Simulation summary

- bare Ru(0001) surface, Si atom (bonded to 3 O and C) of intact adsorbed (3-aminopropyl)triethoxysilane, adsorbed at a surface density of 0.63 × 10¹⁴ per cm²: PBEsol ΔSCF on r2SCAN+rVV10 geometries (remark: its lab check passed, but had no case like this) Si 2p3/2 core-level binding energy (CLBE, Fermi-level reference, aligned to one measured peak) 102.45 eV
- Si0.5Ge0.5(100) with OH and H coadsorbed at the Si and Ge sites, respectively, of every dimer, on alternate sides of the row, surface Si atom (bonded to O, Si and Ge, and to C of the adsorbate; 1.5 Å below the adsorbate-free surface's top heavy atom) beside reacted hexafluorobutadiene (inserted into a surface Ge-Si bond), adsorbed at a surface density of 0.82 × 10¹⁴ per cm²: HSE06 ΔSCF on r2SCAN+rVV10 geometries (remark: its lab check passed, but had no case like this; one random arrangement of the alloy; other products may be lower) Si 2p3/2 binding energy (referenced to the vacuum level of the adsorbate-free surface, calibrated to one measured line) 105.05 eV, Si 2p3/2 relative binding energy (substrate line set to zero) 1.31 eV
- clean β-Si3N4(0001) surface, surface Si atom (bonded to H and 3 N; 0.3 Å below the adsorbate-free surface's top heavy atom) beside intact adsorbed SiHMe3, adsorbed at a surface density of 0.67 × 10¹⁴ per cm²: r2SCAN ΔSCF on r2SCAN+rVV10 geometries (remark: its lab check passed, but had no case like this; the surface is metastable, as it has a lower form; at best metastable, as a reacted form is lower) Si 2p3/2 binding energy (referenced to the vacuum level of the adsorbate-free surface, calibrated to one measured line) 106.88 eV, Si 2p3/2 relative binding energy (substrate line set to zero) 0.07 eV, Si 2p3/2 initial-state shift vs. the substrate line 0.17 eV, Si 2p3/2 XPS shift due to final-state effects, measured from the substrate's own peak -0.10 eV
- am-SiO2 with a surface F concentration of 4.1 at./nm², surface Si atom (bonded to 3 O and F, and to N of the adsorbate; 0.9 Å below the adsorbate-free surface's top heavy atom) beside intact adsorbed Mo(NtBu)2(NMe2)2, adsorbed at a surface density of 0.69 × 10¹⁴ per cm²: PBEsol ΔSCF on r2SCAN+rVV10 geometries (remark: its lab check passed, but had no case like this; one small patch, and a learned potential made the glass; the surface is metastable, as it has a lower form) Si 2p3/2 binding energy (referenced to the vacuum level of the adsorbate-free surface, calibrated to one measured line) 108.90 eV, Si 2p3/2 relative binding energy (substrate line set to zero) -0.35 eV
- hydroxylated α-Al2O3(0001), with 15.3 bridging OH per nm², Si atom (in C4H10O2Si; bonded to 2 O, and to 2 O of the surface) of the adsorbed product of the step O-H* + O-Si(OEt)3* → (O)2Si(OEt)2* + EtOH (earlier: Si(OEt)4 binds at O-H and loses OEt as EtOH), coverage 0.73 per nm²: HSE06 ΔSCF on r2SCAN+rVV10 geometries (remark: its lab check passed, but had no case like this; the product may have lower forms) Si 2p3/2 binding energy (referenced to the vacuum level of the adsorbate-free surface, calibrated to one measured line) 106.43 eV
- Si(111), with one H on each top Si atom, surface Si atom (bonded to 3 Si, and to Br of the adsorbate; 0.1 Å below the adsorbate-free surface's top heavy atom) beside reacted Br2 (split into 2 × Br (on Si)), coverage 0.87 per nm²: PBEsol ΔSCF on r2SCAN+rVV10 geometries (remark: its lab check passed, but had no case like this; other products may be lower) Si 2p3/2 binding energy (referenced to the vacuum level of the adsorbate-free surface, calibrated to one measured line) 104.79 eV, Si 2p3/2 relative binding energy (substrate line set to zero) 0.66 eV
- bare C54-TiSi2(001), Si atom (bonded to 2 Si and 2 Ti of the surface) of reacted SiI4 (split into Si (on Si and Ti) and 4 × I (on Ti)), coverage 0.64 per nm²: PBEsol ΔSCF on r2SCAN+rVV10 geometries (remark: its lab check passed, but had no case like this; the thin slab distorts; the surface is metastable, as it has a lower form; other products may be lower) Si 2p3/2 core-level binding energy (CLBE, Fermi-level reference, aligned to one measured peak) 98.53 eV, Si 2p3/2 relative binding energy (substrate line set to zero) -0.63 eV
- clean 4H-SiC (11-20), surface Si atom (bonded to 3 C, and to Cl of the adsorbate; 0.2 Å below the adsorbate-free surface's top heavy atom; one of 2 alike) beside reacted BCl3 (split into BCl2 (on C and Si) and Cl (on Si)), adsorbed at a surface density of 0.93 × 10¹⁴ per cm²: PBEsol ΔSCF on r2SCAN+rVV10 geometries (remark: its lab check passed, but had no case like this; other products may be lower) Si 2p3/2 binding energy (referenced to the vacuum level of the adsorbate-free surface, calibrated to one measured line) 105.83 eV, Si 2p3/2 relative binding energy (substrate line set to zero) 0.26 eV
- AlN(10-10), with one NH2 on each top Al and one H on each top N, Si atom (bonded to 2 H and 2 Cl, and to 2 N of the surface) of intact adsorbed SiH2Cl2, coverage 1.08 per nm²: r2SCAN ΔSCF on r2SCAN+rVV10 geometries (remark: its lab check passed, but had no case like this; partly dissociated, with a bond stretched by over 18%) Si 2p3/2 binding energy (referenced to the vacuum level of the adsorbate-free surface, calibrated to one measured line) 105.19 eV
- OH/H-terminated Ge(100)-(2×1) (one of each per dimer, all OH on the same side of the dimer row), Si atom (in C4H12NSi; bonded to 2 H and N, and to O of the surface) of the adsorbed product of the step O-H* + SiH2(NEt2)2 → O-SiH2(NEt2)* + HNEt2, adsorbed at a surface density of 0.78 × 10¹⁴ per cm²: r2SCAN ΔSCF on r2SCAN+rVV10 geometries (remark: its lab check passed, but had no case like this; the product may have lower forms) Si 2p3/2 binding energy (referenced to the vacuum level of the adsorbate-free surface, calibrated to one measured line) 105.87 eV
- clean InP(110) slab, Si atom (in H2ISi; bonded to 2 H and I, and to P of the surface) of reacted SiH2I2 (split into H2ISi (on In and P) and I (on In)), adsorbed at a surface density of 0.68 × 10¹⁴ per cm²: HSE06 ΔSCF on r2SCAN+rVV10 geometries (remark: its lab check passed, but had no case like this; other products may be lower) Si 2p3/2 binding energy (referenced to the vacuum level of the adsorbate-free surface, calibrated to one measured line) 106.29 eV
- clean TiN(100) slab, Si atom (in SiH2; bonded to 2 H, and to N of the surface) of the adsorbed product of the step SiH3* → SiH2* + H* (earlier: SiH3(NiPr2) dissociates at its bond to NiPr2), adsorbed at a surface density of 0.86 × 10¹⁴ per cm²: RPBE ΔSCF on r2SCAN+rVV10 geometries (remark: its lab check passed, but had no case like this; the product may have lower forms) Si 2p3/2 core-level binding energy (CLBE, Fermi-level reference, aligned to one measured peak) 100.46 eV
- pristine (10-10)-oriented slab of wurtzite-phase ZnO, Si atom (in H2ISi; bonded to 2 H and I, and to O of the surface) of reacted SiH2I2 (split into H2ISi (on O and Zn) and I (on Zn)), adsorbed at a surface density of 0.75 × 10¹⁴ per cm²: HSE06 ΔSCF on r2SCAN+rVV10 geometries (remark: its lab check passed, but had no case like this; other products may be lower) Si 2p3/2 binding energy (referenced to the vacuum level of the adsorbate-free surface, calibrated to one measured line) 107.13 eV
- fluorinated (-111) facet of m-HfO2 (θ_F = 18.3 nm⁻²), Si atom (bonded to 3 H and N; Si-N 1.70 Å) of intact adsorbed trisilylamine, adsorbed at a surface density of 0.76 × 10¹⁴ per cm²: HSE06 ΔSCF on r2SCAN+rVV10 geometries (remark: its lab check passed, but had no case like this; the surface is metastable, as it has a lower form; a bond of the surface opens) Si 2p3/2 binding energy (referenced to the vacuum level of the adsorbate-free surface, calibrated to one measured line) 107.29 eV
- bare W(110), Si atom (bonded to H and 3 N) of intact adsorbed SiH(NMe2)3, coverage 0.88 per nm²: RPBE ΔSCF on r2SCAN+rVV10 geometries (remark: its lab check passed, but had no case like this; at best metastable, as a reacted form is lower) Si 2p3/2 core-level binding energy (CLBE, Fermi-level reference, aligned to one measured peak) 101.52 eV
- bare NiSi (010) substrate (Pnma axes, b < a, c), surface Si atom (bonded to 4 Ni and Si, and to Zr of the adsorbate; 0.2 Å above the adsorbate-free surface's top heavy atom) beside intact adsorbed ZrCp(NMe2)3, adsorbed at a surface density of 0.44 × 10¹⁴ per cm²: RPBE ΔSCF on r2SCAN+rVV10 geometries (remark: its lab check passed, but had no case like this; the thin slab distorts; the surface is metastable, as it has a lower form; partly dissociated, with a bond stretched by over 18%) Si 2p3/2 core-level binding energy (CLBE, Fermi-level reference, aligned to one measured peak) 98.92 eV, Si 2p3/2 relative binding energy (substrate line set to zero) -0.76 eV